Y3Zr2TiN6 [C2/m, monoclinic] by WC (remark: doubtful: it includes the strain energy of another functional's geometry) -> energy of mixing from YTiN2 and YZrN2 in the R-3m structure 14.36 meV/atom